First-principles data

HSE06 on r2SCAN geometries run on InGaZnO4 in the amorphous phase, Zn atom (bonded to 5 O at 1.96 to 2.31 Å), defect-free, quenched sample 1 (remark: such values missed their lab check; a learned potential made the glass) finished: ⁶⁷Zn quadrupolar coupling constant C_Q = -23.5 MHz
ωB97M-V//r2SCAN+rVV10 run on methyl-functionalized amorphous SiO2 (model of SiOCH) with 2.8 Si-CH3/nm² and 1.4 OH/nm², reaction O-H* + GeH4 → O-GeH3* + H2, 1.45 nm² cell (remark: r2SCAN+rVV10 missed its lab check on barriers; one patch of a glass that a learned potential made; the slab may have a lower form) finished: activation barrier from the adsorbed state = 2.22 eV, transition-state energy referenced to the reactants at infinite separation = 1.88 eV